Computed values

* Mo$_2$CaSrO$_8$ (I$\bar{4}$m2), tantalum-for-molybdenum substitution (site 1 of 2), substitution level 1/8: r2SCAN net spin moment of the cell 1 μB, largest spin moment on one atom 0.222 μB
* Bi$_2$TmO$_4$Cl (P4/mmm), sulfur-for-chlorine substitution, substitution level 1/4: HSE06 net spin moment of the cell 8.997 μB, largest spin moment on one atom 2.102 μB
* Ag$_5$CaF$_8$ (I$\bar{4}$), copper-for-silver substitution (4-fold site), substitution level 1/10: MGGAC (remark: doubtful: the run may have ended in a false, metastable or unconverged electronic or spin state) net spin moment of the cell 0.003 μB, largest spin moment on one atom 0.008 μB
* ZnN2H4Te (P21), neutral H vacancy (site 4 of 4), 32-atom cell: r2SCAN net spin moment of the cell 1 μB
* CrVO4-type PVO$_4$, tin-for-phosphorus substitution, substitution level 1/6: AM05 (remark: not the ground state) net spin moment of the cell 11 μB, largest spin moment on one atom 1.861 μB
* In$_8$P$_3$As$_2$Sb$_3$ (Cm), neutral antimony vacancy (site 3 of 3), 48-atom host supercell: r2SCAN (remark: doubtful) net spin moment of the cell 0.128 μB, largest spin moment on one atom 0.036 μB
* corundum-type V$_2$O$_3$ (R$\bar{3}$c), chlorine-for-oxygen substitution, substitution level 1/24: HSE06 net spin moment of the cell 33 μB, largest spin moment on one atom 1.730 μB
* CuCaF$_5$ (P$\bar{1}$), lanthanum-for-calcium substitution, substitution level 1/4: PBEsol (remark: not the ground state; doubtful: the cells may be in different spin or electronic states, so their differences needn't come from the stated change) net spin moment of the cell 6.471 μB
* RhTeBr, oxygen-for-bromine substitution in a sheet, substitution level 1/12: r2SCAN net spin moment of the cell 1 μB, largest spin moment on one atom 0.471 μB
* ordered Cd$_{0.25}$Hg$_{0.75}$Se (Pmn2$_1$), phosphorus-for-selenium substitution (site 1 of 3), substitution level 1/16: rSCAN (remark: doubtful) net spin moment of the cell 0.048 μB, largest spin moment on one atom 0.005 μB
* Ga$_6$P$_3$AsSb$_2$ (P3m1), neutral antimony vacancy (site 2 of 2), 36-atom host supercell: revM11 (remark: doubtful: the moment doesn't fit the electron count, so bands are partly filled on this k-mesh) net spin moment of the cell 1.5 μB, largest spin moment on one atom 0.132 μB
* Mn$_3$ZnO$_7$ (R$\bar{3}$), lithium-for-zinc substitution, substitution level 1/4: r2SCAN (remark: not the ground state) net spin moment of the cell 35 μB, largest spin moment on one atom 2.638 μB